Computed values

We ran PBEsol on Zn2SiGeAs4 (I-4) and found that its compression modulus is 72 GPa.
When VNiSi (F-43m) is calculated with PBEsol, the compression modulus is 184 GPa.
When TiV3CoPd3Si4 (Pm) is calculated with SevenNet-l3i5 (machine-learned potential), the compression modulus is 182 GPa.
When SnSiC2 (#186) is calculated with PBE, the compression modulus is 159 GPa.
We ran PET-MAD-S 1.6 (machine-learned potential) on CuAu-ordered GaInSb2 (#115) and found that its compression modulus is 44 GPa.
When SnSiGe2 (#115) is calculated with PET-MAD-S 1.6 (machine-learned potential), the compression modulus is 62 GPa.
When Si5C3Ge2 (#119) is calculated with MACE-MPA-0 (machine-learned potential) (remark: doubtful: it relaxed to a cell whose proportions differ from the given one's by over 8%), the compression modulus is 132 GPa.
When Mg2Zn5CdO8 (P1) is calculated with MACE-MPA-0 (machine-learned potential), the compression modulus is 116 GPa.
When Sn5GeSi2 (#8) is calculated with SevenNet-l3i5 (machine-learned potential), the compression modulus is 48 GPa.
We ran GFN1-xTB (tight binding) on WMoS2Se2 (Pm) (remark: doubtful: it relaxed to a cell whose proportions differ from the given one's by over 8%) and found that its compression modulus is 55 GPa.
When IrAlNb6 (#200) is calculated with PET-OMat-S (machine-learned potential), the compression modulus is 177 GPa.
When TaFe3 (Fm-3m) is calculated with r2SCAN, the compression modulus is 173 GPa.
When Ta4N4SeS3 (#107) is calculated with PET-OMat-S (machine-learned potential), the compression modulus is 193 GPa.
When SiGeN2O (#4) is calculated with PBEsol, the compression modulus is 95 GPa.
When Au3Na2 (#71) is calculated with PET-MAD-S 1.6 (machine-learned potential), the compression modulus is 46 GPa.
When SnTiSrBaO6 (#216) is calculated with SevenNet-l3i5 (machine-learned potential), the compression modulus is 152 GPa.
We ran MACE-MPA-0 (machine-learned potential) on Hf3As2S3 (P-62m) and found that its compression modulus is 88 GPa.
We ran MACE-MPA-0 (machine-learned potential) on Zr2HfN3 (#139) and found that its compression modulus is 258 GPa.
We ran SevenNet-0 (machine-learned potential) on zinc germanium nitride (ZnGeN2) (#160) and found that its compression modulus is 156 GPa.
We ran PBEsol on AlZnIr4B4 (#12) and found that its compression modulus is 257 GPa.
We ran PBEsol on Mg3Si2GeN6 (P31m) and found that its compression modulus is 152 GPa.
We ran PBE+D3(BJ) on BiScSb2Te6 (#6) and found that its compression modulus is 35 GPa.
Experiment gives SiC (F-43m) a bulk modulus of 224 GPa (β (cubic)). When 3C-SiC (F-43m) is calculated with r2SCAN, the compression modulus is 227 GPa.
We ran PET-OMAD-S (machine-learned potential) on Sc3CuAu2Si3 (Amm2) and found that its compression modulus is 120 GPa.